DFT-r2SCAN run on La2O (space group Fd-3m, no. 227) finished: formation energy = -1.90 eV atom⁻¹
DFT-r2SCAN run on CoNi3 (space group R-3m) finished: formation energy = 0.00 eV atom⁻¹